Simulation summary

With ωB97M-V//ωB97X-D3(BJ), we obtain for the reaction TaF3Cl2(g) + e⁻ → TaF3Cl(g) + Cl⁻(g) (remark: not checked against measurements) a thermochemical reaction threshold ΔE(0 K) of 0.53 eV. With r2SCAN+rVV10 with PBEsol's Born charges and ε∞, we obtain for an anatase cell of 8 TiO2 units in which aluminum replaces 2 of the titanium atoms and fluorine replaces 2 of the oxygen atoms (most stable ordering identified (P2221), optimized at zero stress, undistorted anatase axes labeled so that a ≤ b, single-domain state at 0 K and fixed strain) (remark: this method missed its lab check) a lowest principal static dielectric constant of 14.3, a principal static dielectric constant ε_2 (ε_1 ≤ ε_2 ≤ ε_3) of 35.7 and a highest principal value of the static permittivity tensor of 37.9.